Simulation summary

When Mn<sub>2</sub>V<sub>3</sub>O<sub>8</sub> (Pca2<sub>1</sub>, No. 29) is calculated with r²SCAN+U, the volume is 11.1 Å³/atom. When orthorhombic BeSiN2 (Pna21) is calculated with r²SCAN, Reuss's bound at 300 K, the Reuss bulk modulus at 300 K by r2SCAN is 227.3 GPa. We ran r²SCAN+rVV10 on Tl<sub>2</sub>TeBr<sub>4</sub> (I4/mmm, No. 139) and found that its density is 5.87 g/cm³, its energy above competing phases is 52 meV/atom and its cohesive energy is 2.54 eV/atom. When Al<sub>2</sub>AsP (I-42d, No. 122) is calculated with HSE06 hybrid DFT, the calculated least direct gap is 2.14 eV.